When H interstitial in low-density amorphous InGaZnO₄ (4.75 g/cm³) (mean over O sites bonded to 3 In + 1 Zn) is calculated with DFT (r2SCAN) (remark: a learned potential made the glass; not checked against measurements), the ΔE_site relative to the average oxygen site (charge +1) is 0.15 eV.